First-principles data

RPBE + a Boltzmann size-effect model run on Nb5B6 (Cmmm), averaged over orientations, single crystal with fully diffuse surfaces, with the a axis shorter than b (remark: not checked against measurements; its bulk resistivity comes from a calculation that missed its lab check) finished: ρ(295 K) of a square wire, w = h = 5 nm = 38.2 μΩ cm, ρ(295 K) of a square wire, w = h = 10 nm = 25.3 μΩ cm, ρ(295 K) of a square wire, w = h = 20 nm = 18.8 μΩ cm, ρ(295 K) of a square wire, w = h = 50 nm = 15.1 μΩ cm